DFT results

| formula | symmetry | case | method | result |
|---|---|---|---|---|
| monoclinic Ti2SiO6 | C2, monoclinic | - | PBEsol | E_form -3.0 eV/atom |
| tetragonal CoNi2Si6 | I4/mmm, tetragonal | (100)-oriented surface, 3.8-Å-thick slab | r²SCAN | density of states within about 0.2 eV of the Fermi energy 0.423 states/eV per atom |